{"formula": "LaCuSe₂", "sg": "No. 14", "case": "temperature: 300", "xc": "Boltzmann equation in r2SCAN+rVV10", "orientation-averaged phonon thermal conductivity at room temperature from r²SCAN Boltzmann transport calculations [W/m-K]": 1.55}
{"formula": "KTmS2", "sg": "R-3m", "case": "temperature: 300", "xc": "Boltzmann equation in r2SCAN", "orientation-averaged phonon thermal conductivity at room temperature from r²SCAN Boltzmann transport calculations [W/m-K]": 4.95, "lattice thermal conductivity along the least conductive direction at room temperature (r2SCAN) [W/m-K]": 2.80, "κph anisotropy (most conductive over least conductive direction) at room temperature in r2SCAN": 2.2, "mean relative phonon linewidth at room temperature (r2SCAN) [%]": 1.7, "Wigner coherence term as a fraction of the total lattice thermal conductivity at room temperature (r2SCAN, Boltzmann transport) [%]": 2}
{"formula": "Cs₃GaS₃", "sg": "No. 12", "case": "temperature: 300", "xc": "Boltzmann equation in r2SCAN", "orientation-averaged phonon thermal conductivity at room temperature from r²SCAN Boltzmann transport calculations [W/m-K]": 0.57}
{"formula": "Dy2OS2", "sg": "P21/c", "case": "temperature: 300, grain: 5", "xc": "Boltzmann equation in r2SCAN", "orientation-averaged phonon thermal conductivity at room temperature from r²SCAN Boltzmann transport calculations [W/m-K]": 3.75, "r2SCAN BTE phonon thermal conductivity κph in the direction of poorest heat conduction at room temperature [W/m-K]": 3.17, "max/min LTC anisotropy at room temperature (DFT-r2SCAN + BTE)": 1.36, "mean relative phonon linewidth at room temperature (BTE, r2SCAN) [%]": 1.5, "Wigner coherence term as a fraction of the total lattice thermal conductivity at room temperature (r2SCAN, Boltzmann transport) [%]": 6, "κl,avg at room temperature and grain size d = 5 nm from r²SCAN Boltzmann transport calculations [W/m-K]": 0.98}
{"formula": "BaZn₈S₉", "sg": "No. 115", "case": "temperature: 300", "xc": "Boltzmann equation in r2SCAN", "orientation-averaged phonon thermal conductivity at room temperature from r²SCAN Boltzmann transport calculations [W/m-K]": 6.86, "lattice thermal conductivity along the least conductive direction at room temperature (r2SCAN) [W/m-K]": 4.87, "κph anisotropy (most conductive over least conductive direction) at room temperature in r2SCAN": 1.6, "mean relative phonon linewidth at room temperature (r2SCAN) [%]": 1.9, "Wigner coherence term as a fraction of the total lattice thermal conductivity at room temperature (r2SCAN, Boltzmann transport) [%]": 3}
{"formula": "La₂PtGeI₂", "sg": "No. 156", "case": "temperature: 300", "xc": "Boltzmann equation in r2SCAN+D4", "orientation-averaged phonon thermal conductivity at room temperature from r²SCAN Boltzmann transport calculations [W/m-K]": 2.41}
{"formula": "Ag₂BeSiO₄", "sg": "No. 21", "case": "temperature: 300", "xc": "Boltzmann equation in r2SCAN", "orientation-averaged phonon thermal conductivity at room temperature from r²SCAN Boltzmann transport calculations [W/m-K]": 28.67, "lattice thermal conductivity along the least conductive direction at room temperature (r2SCAN) [W/m-K]": 15.45, "κph anisotropy (most conductive over least conductive direction) at room temperature in r2SCAN": 2.3, "mean relative phonon linewidth at room temperature (r2SCAN) [%]": 1.0, "Wigner coherence term as a fraction of the total lattice thermal conductivity at room temperature (r2SCAN, Boltzmann transport) [%]": 2}
{"formula": "AlRhO₃", "sg": "No. 160", "case": "temperature: 300, grain: 20", "xc": "Boltzmann equation in r2SCAN", "orientation-averaged phonon thermal conductivity at room temperature from r²SCAN Boltzmann transport calculations [W/m-K]": 90.39, "r2SCAN lattice thermal conductivity at room temperature for a grain size of 20 nm [W/m-K]": 18.0}
{"formula": "KAcHf2O6", "sg": "Pmn21", "case": "temperature: 300", "xc": "Boltzmann equation in r2SCAN", "orientation-averaged phonon thermal conductivity at room temperature from r²SCAN Boltzmann transport calculations [W/m-K]": 2.29, "r2SCAN BTE phonon thermal conductivity κph in the direction of poorest heat conduction at room temperature [W/m-K]": 2.10, "max/min LTC anisotropy at room temperature (DFT-r2SCAN + BTE)": 1.15, "mean relative phonon linewidth at room temperature (BTE, r2SCAN) [%]": 3.6, "Wigner coherence term as a fraction of the total lattice thermal conductivity at room temperature (r2SCAN, Boltzmann transport) [%]": 25}
{"formula": "BiAl₂Te₂", "sg": "No. 164", "case": "temperature: 300", "xc": "Boltzmann equation in r2SCAN+D4", "orientation-averaged phonon thermal conductivity at room temperature from r²SCAN Boltzmann transport calculations [W/m-K]": 4.48}
{"formula": "Pb₂UO₅", "sg": "No. 15", "case": "temperature: 300", "xc": "Boltzmann equation in r2SCAN", "orientation-averaged phonon thermal conductivity at room temperature from r²SCAN Boltzmann transport calculations [W/m-K]": 1.47}
{"formula": "AgMgAuO₄", "sg": "No. 74", "case": "temperature: 300", "xc": "Boltzmann equation in r2SCAN", "orientation-averaged phonon thermal conductivity at room temperature from r²SCAN Boltzmann transport calculations [W/m-K]": 16.86}
{"formula": "LiCu2NbS4", "sg": "P-42m", "case": "temperature: 300", "xc": "Boltzmann equation in r2SCAN", "orientation-averaged phonon thermal conductivity at room temperature from r²SCAN Boltzmann transport calculations [W/m-K]": 4.82, "lattice thermal conductivity along the least conductive direction at room temperature (r2SCAN) [W/m-K]": 2.02, "κph anisotropy (most conductive over least conductive direction) at room temperature in r2SCAN": 3.1, "mean relative phonon linewidth at room temperature (r2SCAN) [%]": 3.4, "Wigner coherence term as a fraction of the total lattice thermal conductivity at room temperature (r2SCAN, Boltzmann transport) [%]": 3}
{"formula": "Li₂CdSiO₄", "sg": "No. 62", "case": "temperature: 300", "xc": "Boltzmann equation in r2SCAN", "orientation-averaged phonon thermal conductivity at room temperature from r²SCAN Boltzmann transport calculations [W/m-K]": 6.36, "lattice thermal conductivity along the least conductive direction at room temperature (r2SCAN) [W/m-K]": 4.29, "κph anisotropy (most conductive over least conductive direction) at room temperature in r2SCAN": 2.0, "mean relative phonon linewidth at room temperature (r2SCAN) [%]": 1.8, "Wigner coherence term as a fraction of the total lattice thermal conductivity at room temperature (r2SCAN, Boltzmann transport) [%]": 6}
{"formula": "LiSi₂As₃", "sg": "No. 9", "case": "temperature: 300, grain: 50", "xc": "Boltzmann equation in r2SCAN", "orientation-averaged phonon thermal conductivity at room temperature from r²SCAN Boltzmann transport calculations [W/m-K]": 15.48, "r2SCAN BTE phonon thermal conductivity κph in the direction of poorest heat conduction at room temperature [W/m-K]": 13.56, "max/min LTC anisotropy at room temperature (DFT-r2SCAN + BTE)": 1.28, "mean relative phonon linewidth at room temperature (BTE, r2SCAN) [%]": 0.5, "Wigner coherence term as a fraction of the total lattice thermal conductivity at room temperature (r2SCAN, Boltzmann transport) [%]": 1, "r2SCAN lattice thermal conductivity at room temperature for a grain size of 50 nm [W/m-K]": 5.0}
{"formula": "lithium antimonate (LiSbO₃)", "sg": "No. 52", "xc": "Boltzmann equation in r2SCAN", "orientation-averaged phonon thermal conductivity at room temperature from r²SCAN Boltzmann transport calculations [W/m-K]": 5.13}